First-principles data

Within r²SCAN+rVV10, a free-standing (110) film of 8 cation layers cut from monoclinic (P21/c) Hf0.5Zr0.5O2 (Hf and Zr in alternate planes, with 1 H2O taken up on each face per 38 Å² cell) (remark: not checked against measurements; sensitive to the arrangement of H) is found to have a cation interlayer relaxation Δd_7,8 vs. bulk (counted from the higher-E_vac surface) of -10.9 %.
a free-standing HfO2 slab (parent phase: polar orthorhombic Pca21, orientation: (101), cation layers: 8) (polar axis ∥ c, 1 × (O → N at the P+ surface, O → F at the P− surface)/36 Å²) was studied in r²SCAN+rVV10 (remark: not checked against measurements), where its cation layer 7–8 spacing change vs. bulk (layer 1 at the positive polar face) equals -9.5 %.
a free-standing ZrO2 slab (parent phase: polar orthorhombic Pca21, orientation: (101), cation layers: 12) (polar axis along c, clean surfaces, labeled by the as-cut polarization) was studied in r²SCAN+rVV10 (remark: this method missed its lab check; the film left that phase as it relaxed, and what it became depends on the search), where its cation layer 7–8 spacing change vs. bulk (layer 1 at the positive polar face) equals -1.2 %, its cation layer 8–9 spacing change vs. bulk (layer 1 at the positive polar face) equals 0.2 %, its cation layer 9–10 spacing change vs. bulk (layer 1 at the positive polar face) equals -3.7 %, its cation layer 10–11 spacing change vs. bulk (layer 1 at the positive polar face) equals 11.9 % and its cation layer 11–12 spacing change vs. bulk (layer 1 at the positive polar face) equals -18.0 %.